wurtzite ZnO, O self-interstitial, charge +1, spin 1/2, about C1 symmetry, nucleus: Zn with 4 O at 1.92 to 2.10 Å, 2.1 Å from the atom with the most spin
functional: HSE06
remark: the isotropic part lacks core polarization
⁶⁷Zn Fermi contact parameter a: -10.6 MHz
⁶⁷Zn anisotropic hyperfine constant b (A∥ = a + 2b): 2.69 MHz

monoclinic InGaZnO4 (space group P2/m), Zn-on-Ga antisite defect next to a Zn-on-Ga antisite defect, Ga and Zn ordered in rows, charge +1, spin 3/2, about Cs symmetry, nucleus: Zn with 4 O at 1.95 to 2.00 Å, part of the defect, 2.52 Å from the atom with the most spin
functional: PBEsol on HSE06 geometries
remark: a mean over unlike nuclei or directions; the isotropic part lacks core polarization
⁶⁷Zn Fermi contact parameter a: -6.06 MHz
⁶⁷Zn anisotropic hyperfine constant b (A∥ = a + 2b): 1.40 MHz